Computed values

Formula & Space group & Method & Result \\
\hline
As$_4$NbTa & #8 & r2SCAN meta-GGA & stiffness matrix element C$_{44}$ 126 GPa; stiffness matrix element C$_{55}$ 97.0 GPa; stiffness matrix element C$_{66}$ 87.5 GPa; stiffness matrix element C$_{15}$ 0.2 GPa; stiffness matrix element C$_{25}$ 15.7 GPa; stiffness matrix element C$_{35}$ -4.8 GPa \\
Ba$_3$NbO$_6$ & #1 & r2SCAN meta-GGA & stiffness matrix element C$_{45}$ -3.9 GPa; stiffness matrix element C$_{46}$ 1.8 GPa; stiffness matrix element C$_{56}$ 0.1 GPa \\
V2MoO8 & C2/m & r2SCAN meta-GGA & stiffness matrix element C$_{11}$ 354 GPa; stiffness matrix element C$_{12}$ 119 GPa; stiffness matrix element C$_{13}$ 72.2 GPa; stiffness matrix element C$_{22}$ 412 GPa; stiffness matrix element C$_{23}$ 54.4 GPa; stiffness matrix element C$_{33}$ 293 GPa \\
Cu2HgSnTeSe3 & Cm & r2SCAN+rVV10 & stiffness matrix element C$_{44}$ 27.2 GPa; stiffness matrix element C$_{55}$ 29.4 GPa; stiffness matrix element C$_{66}$ 12.6 GPa; stiffness matrix element C$_{15}$ -0.6 GPa; stiffness matrix element C$_{25}$ -0.3 GPa; stiffness matrix element C$_{35}$ -0.5 GPa \\
Co$_5$PtTi$_6$ & #71 & r2SCAN meta-GGA & stiffness matrix element C$_{11}$ 281 GPa; stiffness matrix element C$_{12}$ 122 GPa; stiffness matrix element C$_{13}$ 105 GPa; stiffness matrix element C$_{22}$ 268 GPa; stiffness matrix element C$_{23}$ 120 GPa; stiffness matrix element C$_{33}$ 280 GPa \\
AsGaN$_2$V$_4$ & #187 & r2SCAN meta-GGA & stiffness matrix element C$_{11}$ 258 GPa; stiffness matrix element C$_{12}$ 92.7 GPa; stiffness matrix element C$_{13}$ 96.8 GPa; stiffness matrix element C$_{33}$ 290 GPa; stiffness matrix element C$_{44}$ 117 GPa \\
LaN$_2$Rh$_2$Sr & #115 & r2SCAN meta-GGA & stiffness matrix element C$_{11}$ 312 GPa; stiffness matrix element C$_{12}$ 71.8 GPa; stiffness matrix element C$_{13}$ 58.1 GPa; stiffness matrix element C$_{33}$ 144 GPa; stiffness matrix element C$_{44}$ 33.2 GPa; stiffness matrix element C$_{66}$ 24.8 GPa \\
BaGe$_2$Zn$_6$ & #123 & r2SCAN meta-GGA & stiffness matrix element C$_{11}$ 136 GPa; stiffness matrix element C$_{12}$ 17.0 GPa; stiffness matrix element C$_{13}$ 48.4 GPa; stiffness matrix element C$_{33}$ 67.6 GPa; stiffness matrix element C$_{44}$ 42.9 GPa; stiffness matrix element C$_{66}$ 30.2 GPa \\